First-principles data

rhombohedral yttrium oxide fluoride, Cr_Y by DD-RSH-CAM => nearest-neighbour Cr–O distance, charge state 0 1.87 Å, Δr(Cr) from the lattice site, q = 0 0.49 Å, nearest-neighbour Cr–O distance, charge state -1 2.00 Å, Δr(Cr) from the lattice site, q = -1 0.70 Å, nearest-neighbour Cr–O distance, charge state -2 2.00 Å, Δr(Cr) from the lattice site, q = -2 0.87 Å
α-tin(II) oxide (P4/nmm), Cr_i by DD-RSH-CAM (remark: this charge state isn't settled) => nearest-neighbour Cr–O distance, charge state +2 1.95 Å